With binary-encounter-Bethe (BEB) theory on G0W0 levels//ωB97X-D3(BJ), we obtain for gaseous InHMe2 (name: hydridodimethylindium) (remark: this method missed its lab check) a peak total electron-impact ionization cross section of 11.6 Å².